Computed values

* a-InGaZnO₄ (cooling rate 270 K/ps), O atom (bonded to 1 In, 2 Ga and 1 Zn; 3.98 Å from the defect) at interstitial H (charge -1; as a hydroxyl; nearest metals Ga at 2.3 Å, Ga at 2.8 Å, In at 3.3 Å, In at 3.3 Å and In at 3.6 Å): DFT (r2SCAN) (remark: such values missed their lab check; a learned potential made the glass; metals trap two of the electrons, and in HSE06 such forms are almost never as stable as charge +1) C_Q(¹⁷O) -1.80 MHz, η (EFG) 0.76